{"compound": "InGaAl2O6", "space_group": "Cm", "system": "-1% biaxial strain in the (010) plane", "method": "DFT-PBEsol", "lowest optical phonon frequency at Γ (imaginary shown as negative) [cm⁻¹]": 96.85}
{"compound": "W2PtNi", "space_group": "Pmmm", "system": "+1.5% biaxial strain parallel to (001), zero out-of-plane strain", "method": "DFT-PBE", "lowest optical phonon frequency at Γ (imaginary shown as negative) [cm⁻¹]": 73.69}
{"compound": "ordered In0.5Al0.25Ga0.25Sb0.75As0.25", "space_group": "Cm", "method": "PET-OMat-S (machine-learned potential)", "lowest optical phonon frequency at Γ (imaginary shown as negative) [cm⁻¹]": 36.63}
{"compound": "ZnCl2", "space_group": "Pnnm", "method": "DFT-PBEsol", "lowest optical phonon frequency at Γ (imaginary shown as negative) [cm⁻¹]": 14.12, "mean electronic dielectric constant ε∞": 4.107, "orientationally averaged refractive index in the long-wavelength limit": 2.027, "experiment": "ZnCl2 (phase not stated): refractive index 1.687 (at 589 nm, uniaxial)"}
{"compound": "ScAl5N6", "space_group": "R3", "method": "SevenNet-l3i5+D3(BJ) (machine-learned potential)", "lowest optical phonon frequency at Γ (imaginary shown as negative) [cm⁻¹]": 181.4}
{"compound": "B20 cobalt monosilicide", "space_group": "P2_13", "method": "DFT-PBE", "lowest optical phonon frequency at Γ (imaginary shown as negative) [cm⁻¹]": 187.9}
{"compound": "InAsSTe2", "system": "atomically thin sheet", "method": "DFT-PBEsol", "lowest optical phonon frequency at Γ (imaginary shown as negative) [cm⁻¹]": -84.84}
{"compound": "TaNb2MoCo8", "space_group": "P-4m2", "method": "MACE-MPA-0 (machine-learned potential)", "lowest optical phonon frequency at Γ (imaginary shown as negative) [cm⁻¹]": 59.42}
{"compound": "α-germanium telluride", "space_group": "R3m", "system": "-1.5% biaxial strain parallel to (11-20), zero out-of-plane strain", "method": "SevenNet-0 (machine-learned potential)", "lowest optical phonon frequency at Γ (imaginary shown as negative) [cm⁻¹]": 75.16}
{"compound": "ordered Mg0.5Zn0.5O", "space_group": "Pmc2_1", "system": "+1% [100] uniaxial strain", "method": "DFT-r2SCAN", "lowest optical phonon frequency at Γ (imaginary shown as negative) [cm⁻¹]": 101.5, "mean electronic dielectric constant ε∞": 3.394, "orientationally averaged refractive index in the long-wavelength limit": 1.842}
{"compound": "BaTaO3", "space_group": "Pm-3m", "system": "+3% biaxial strain parallel to (111), zero out-of-plane strain", "method": "DFT-PBE", "lowest optical phonon frequency at Γ (imaginary shown as negative) [cm⁻¹]": 89.46}
{"compound": "cristobalite-like boron phosphate", "method": "MACE-MPA-0+D3(BJ) (machine-learned potential)", "lowest optical phonon frequency at Γ (imaginary shown as negative) [cm⁻¹]": 226.3}
{"compound": "Ba2TiTaO6", "space_group": "P4/mmm", "method": "PET-OMat-S (machine-learned potential)", "lowest optical phonon frequency at Γ (imaginary shown as negative) [cm⁻¹]": 98.19}
{"compound": "bismuth oxide", "space_group": "P-3m1", "system": "pressurized to 4.5 GPa", "method": "PET-OMAD-S (machine-learned potential)", "lowest optical phonon frequency at Γ (imaginary shown as negative) [cm⁻¹]": 67.95}
{"compound": "ilmenite-type calcium stannate", "method": "DFT-PBEsol", "lowest optical phonon frequency at Γ (imaginary shown as negative) [cm⁻¹]": 151.8, "mean electronic dielectric constant ε∞": 3.887, "orientationally averaged refractive index in the long-wavelength limit": 1.971, "extraordinary minus ordinary refractive index": -0.093}
{"compound": "ordered Mg0.5Hg0.5S", "space_group": "R3m", "system": "(0001) in-plane biaxial strain of +1.5%", "method": "PET-MAD-S 1.6 (machine-learned potential)", "lowest optical phonon frequency at Γ (imaginary shown as negative) [cm⁻¹]": 48.37}
{"compound": "CuPt-ordered InGaSb2", "space_group": "R3m", "system": "+1.5% biaxial strain in the (0001) plane", "method": "PET-OMat-S (machine-learned potential)", "lowest optical phonon frequency at Γ (imaginary shown as negative) [cm⁻¹]": 30.57}
{"compound": "NbTeF2", "space_group": "P4/mmm", "system": "(001) in-plane biaxial strain of +3.6%", "method": "MACE-MPA-0 (machine-learned potential)", "lowest optical phonon frequency at Γ (imaginary shown as negative) [cm⁻¹]": -83.35}
{"compound": "MoNb2N3", "space_group": "C2/m", "method": "SevenNet-l3i5 (machine-learned potential)", "remark": "doubtful: it relaxed to a cell whose proportions differ from the given one's by over 8%", "lowest optical phonon frequency at Γ (imaginary shown as negative) [cm⁻¹]": -31.08}
{"compound": "ordered W0.5Mo0.5Te2", "system": "atomically thin sheet", "method": "DFT-PBE", "lowest optical phonon frequency at Γ (imaginary shown as negative) [cm⁻¹]": 71.35}
{"compound": "In4AsN3", "space_group": "P-43m", "method": "DFT-PBEsol", "lowest optical phonon frequency at Γ (imaginary shown as negative) [cm⁻¹]": 81.22}
{"compound": "fluorite-type lanthanum dihydride", "method": "optB88-vdW", "lowest optical phonon frequency at Γ (imaginary shown as negative) [cm⁻¹]": 790.8}
{"compound": "SrBi2TiO6", "space_group": "R32", "method": "PET-OMat-S (machine-learned potential)", "lowest optical phonon frequency at Γ (imaginary shown as negative) [cm⁻¹]": -255.0}
{"compound": "Cd6SSe2Te3", "space_group": "P3m1", "method": "Stillinger-Weber (force field)", "lowest optical phonon frequency at Γ (imaginary shown as negative) [cm⁻¹]": 29.90}